[DFT (PBE)] Ni2RuTa [P4/mmm]: ρ_0λ averaged over transport directions = 9.818 10⁻¹⁶ Ω m², bulk resistivity × MFP, basal plane = 13.10 10⁻¹⁶ Ω m², ρ × λ parallel to the c axis = 6.541 10⁻¹⁶ Ω m², ν_H = 0.297, polycrystalline longitudinal sound velocity = 5.544 km s⁻¹, polycrystalline transverse sound velocity = 2.980 km s⁻¹
[DFT (PBEsol)] NiTe [P63/mmc], same cell size and shape as PdTe: ρ_0λ averaged over transport directions = 8.929 10⁻¹⁶ Ω m², bulk resistivity × MFP, basal plane = 10.85 10⁻¹⁶ Ω m², ρ × λ parallel to the c axis = 6.594 10⁻¹⁶ Ω m²
[DFT (PBEsol)] WTiC [P3m1]: ρ_0λ averaged over transport directions = 43.86 10⁻¹⁶ Ω m², bulk resistivity × MFP, basal plane = 49.45 10⁻¹⁶ Ω m², ρ × λ parallel to the c axis = 35.77 10⁻¹⁶ Ω m², ν_H = 0.291, polycrystalline longitudinal sound velocity = 6.215 km s⁻¹, polycrystalline transverse sound velocity = 3.377 km s⁻¹
[DFT (PBEsol)] Pb3Y [Pm-3m]: ρ_0λ averaged over transport directions = 10.09 10⁻¹⁶ Ω m², ν_H = 0.395, polycrystalline longitudinal sound velocity = 2.634 km s⁻¹, polycrystalline transverse sound velocity = 1.099 km s⁻¹, Debye temperature from elastic constants = 122.2 K
[DFT (PBEsol)] Cu2AlCo [P4mm], same cell size and shape as CoNiCu2: ρ_0λ averaged over transport directions = 8.031 10⁻¹⁶ Ω m², bulk resistivity × MFP, basal plane = 7.078 10⁻¹⁶ Ω m², ρ × λ parallel to the c axis = 10.99 10⁻¹⁶ Ω m²
[DFT (PBEsol)] Pb3Ca [Pm-3m]: ρ_0λ averaged over transport directions = 21.28 10⁻¹⁶ Ω m²
[DFT (PBEsol)] AlRhRuTa [P4mm]: ρ_0λ averaged over transport directions = 10.29 10⁻¹⁶ Ω m², bulk resistivity × MFP, basal plane = 10.92 10⁻¹⁶ Ω m², ρ × λ parallel to the c axis = 9.219 10⁻¹⁶ Ω m², ν_H = 0.324, polycrystalline longitudinal sound velocity = 5.504 km s⁻¹, polycrystalline transverse sound velocity = 2.811 km s⁻¹
[DFT (PBE)] NiCu3Al [R3m], on the lattice of AgCu3Al: ρ_0λ averaged over transport directions = 9.354 10⁻¹⁶ Ω m², bulk resistivity × MFP, basal plane = 8.449 10⁻¹⁶ Ω m², ρ × λ parallel to the c axis = 11.90 10⁻¹⁶ Ω m²